First-principles data

* Pb2Cd2SnSe5 [R3m, No. 160], ordering with R3m symmetry, 12% of pairs unlike: r²SCAN energy measured from that of the R-3m ordering with an unlike-pair fraction of 0% -1.957 meV per atom
* Zr2WTi2C5 [R3m, No. 160], ordering with R3m symmetry, 12% of pairs unlike: r²SCAN+SOC (remark: doubtful: it includes the strain energy of another functional's geometry) energy measured from that of the R-3m ordering with an unlike-pair fraction of 0% 2.637 meV per atom